With LAK, we obtain for Cd₄HgSeTe₄ (space group Imm2) (remark: doubtful: it includes the strain energy of another functional's geometry) a formation energy from the elements of -0.5 eV per atom.
With r²SCAN, we obtain for a Sn-on-Pb substitution (8-fold site) in lead zirconate (space group Pbam) (site fraction 1/8) a ΔE_sub of 0.3 eV.
With r²SCAN+SOC, we obtain for the CsKC₂ (010) surface (space group Pnma) (film thickness 11.7 Å) an EA of 0.5 eV.
With r²SCAN, we obtain for Cd2GePbAs4 (space group Fmm2) an a of 8.512 Å, a b of 8.506 Å, a lattice parameter c of 12.21 Å, a ρ of 6.042 g/cm3, an avg. NN distance rNN of 2.540 Å and an average nearest-neighbor distance around Cd (CN = 4) of 2.633 Å.
With mBEEF, we obtain for the BaMgY₂O₅ (100) surface (space group Immm) (film thickness 3.8 Å) an EA of 1.7 eV.
With HSEsol, we obtain for the Cs₂Zn₂STe₂ (110) surface (space group C2/m) (film thickness 8.2 Å) a calculated min. direct gap of 2.972 eV.
Calculations on the InAlP₂ (110) surface (space group I4̄2d) (film thickness 8.0 Å) with vdW-DF-cx yield an ionisation energy of 5.6 eV.
Calculations on the Au₂Cu (001) surface (space group Pnma) (film thickness 8.3 Å) with SevenNet-l3i5 (machine-learned potential) yield a γ_surf of 1.1 J/m^2.
With r²SCAN+rVV10, we obtain for RbKZn₂P₂ (space group P3̄m1) a formation energy from the elements of -0.6 eV per atom.
With HSE, we obtain for a neutral Zn vacancy in LaZnSi (space group I-4m2) (30-atom cell, from the pure elements) (remark: doubtful: it includes the strain energy of another functional's geometry) an E_form of 1.4 eV.
Calculations on the IrBiSe (001) surface (space group P2₁3) (film thickness 9.4 Å) with r²SCAN+D3(BJ)-ATM (remark: doubtful: the gap is so narrow that the bands may be crossed or inverted) yield a calculated min. direct gap of 0.383 eV.
With HISS+SOC, we obtain for the TaIrO₄ (001) surface (space group C2/m) (film thickness 12.7 Å) an ionisation energy of 5.5 eV.